With DFT-r2SCAN, we obtain for Cu with Te in solid solution (750 K) a grain boundary segregation free energy of -0.939 eV, an E_seg,min of -1.24 eV and a solute-induced volume change ΔV per solute atom of 13.4 Å³.
With DFT-r2SCAN, we obtain for Cu with Ca in solid solution (400 K) a grain boundary segregation free energy of -1.38 eV, an E_seg,min of -1.51 eV and a solute-induced volume change ΔV per solute atom of 14.2 Å³.